Calculated properties

Na2MoBr6 (R-3), -3% uniaxial strain along [11-20] by r2SCAN+rVV10 (remark: without LO-TO splitting) -> highest optical phonon frequency at Γ 228 cm-1